First-principles data

| formula | symmetry | theory | remark | enthalpy of formation [eV atom⁻¹] |
|---|---|---|---|---|
| Mg2YCu9 | R-3m | LAK | doubtful: it includes the strain energy of another functional's geometry | -0.12 |